{"compound": "orthorhombic LiBi3O4Cl2", "space_group": "Amm2", "method": "r2SCAN", "crystal density [g/cm^3]": 7.05, "formation energy with respect to competing phases [meV atom⁻¹]": 6, "cohesive energy per atom [eV atom⁻¹]": 3.78}
{"compound": "RbSbO2", "space_group": "C2/c", "method": "r2SCAN", "crystal density [g/cm^3]": 4.71, "formation energy with respect to competing phases [meV atom⁻¹]": -49, "cohesive energy per atom [eV atom⁻¹]": 3.88}